Calculated properties

With r²SCAN, we obtain for cubic Mo3As7 (space group Im-3m, #229) a Mo 4d partial density of states at the Fermi level per eV per Mo atom of 0.78, an As 4s partial density of states at the Fermi level per eV per As atom of 0.016 and an As 4p partial density of states at the Fermi level per eV per As atom of 0.42.
With r²SCAN, we obtain for Ca2CoIr3 (space group R-3m) a Ca 3d partial density of states at the Fermi level per eV per Ca atom of 0.12, a Co 3d partial density of states at the Fermi level per eV per Co atom of 1.03 and an Ir 5d partial density of states at the Fermi level per eV per Ir atom of 0.95.
With r²SCAN, we obtain for orthorhombic SrCaAuSi3 (space group Fmmm, #69) a Sr 4d partial density of states at the Fermi level per eV per Sr atom of 0.20, a Ca 3d partial density of states at the Fermi level per eV per Ca atom of 0.11, an Au 5d partial density of states at the Fermi level per eV per Au atom of 0.020 and a Si 3p partial density of states at the Fermi level per eV per Si atom of 0.10.
With r2SCAN+U+rVV10, we obtain for monoclinic Cu5RhBr12 (space group C2/m, #12) a Cu 3d partial density of states at the Fermi level per eV per Cu atom of 0.36, a Rh 4d partial density of states at the Fermi level per eV per Rh atom of 0.10 and a Br 4p partial density of states at the Fermi level per eV per Br atom of 0.14.
Calculations on tetragonal Y2NiPtC (space group P4/mmm, #123) with r²SCAN yield an Y 4d partial density of states at the Fermi level per eV per Y atom of 0.43, a Ni 3d partial density of states at the Fermi level per eV per Ni atom of 0.61, a Pt 5d partial density of states at the Fermi level per eV per Pt atom of 0.17 and a C 2p partial density of states at the Fermi level per eV per C atom of 0.30.
With r²SCAN, we obtain for monoclinic VMoSb4 (space group Cm, #8) a V 3d partial density of states at the Fermi level per eV per V atom of 0.50, a Mo 4d partial density of states at the Fermi level per eV per Mo atom of 0.36, a Sb 5s partial density of states at the Fermi level per eV per Sb atom of 0.011 and a Sb 5p partial density of states at the Fermi level per eV per Sb atom of 0.090.
Calculations on tetragonal Ni2AgIn2 (space group P4/mbm, #127) with r²SCAN yield a Ni 3d partial density of states at the Fermi level per eV per Ni atom of 0.57, an Ag 4d partial density of states at the Fermi level per eV per Ag atom of 0.051, an In 5s partial density of states at the Fermi level per eV per In atom of 0.051 and an In 5p partial density of states at the Fermi level per eV per In atom of 0.35.
Calculations on tetragonal HfCoPd2 (space group P4/mmm, #123) with r²SCAN yield a Hf 5d partial density of states at the Fermi level per eV per Hf atom of 0.17, a Co 3d partial density of states at the Fermi level per eV per Co atom of 0.66 and a Pd 4d partial density of states at the Fermi level per eV per Pd atom of 0.13.
With r2SCAN+rVV10, we obtain for rhombohedral HgMnTe2 (space group R3m, #160) a Hg 5d partial density of states at the Fermi level per eV per Hg atom of 0.009, a Mn 3d partial density of states at the Fermi level per eV per Mn atom of 0.27, a Te 5s partial density of states at the Fermi level per eV per Te atom of 0.009 and a Te 5p partial density of states at the Fermi level per eV per Te atom of 0.53.
With r²SCAN, we obtain for tetragonal Rh4Pt4Sn (space group I4/mmm, #139) a Rh 4d partial density of states at the Fermi level per eV per Rh atom of 1.48, a Pt 5d partial density of states at the Fermi level per eV per Pt atom of 0.68, a Sn 5s partial density of states at the Fermi level per eV per Sn atom of 0.047 and a Sn 5p partial density of states at the Fermi level per eV per Sn atom of 0.10.
With r²SCAN, we obtain for orthorhombic Mo3Rh3Pt2 (space group Pmmm, #47) a Mo 4d partial density of states at the Fermi level per eV per Mo atom of 1.02, a Rh 4d partial density of states at the Fermi level per eV per Rh atom of 0.68 and a Pt 5d partial density of states at the Fermi level per eV per Pt atom of 0.38.
Calculations on monoclinic CaZn4Ge2 (space group P2/m, #10) with r²SCAN yield a Ca 3d partial density of states at the Fermi level per eV per Ca atom of 0.20, a Zn 3d partial density of states at the Fermi level per eV per Zn atom of 0.007, a Ge 4s partial density of states at the Fermi level per eV per Ge atom of 0.042 and a Ge 4p partial density of states at the Fermi level per eV per Ge atom of 0.25.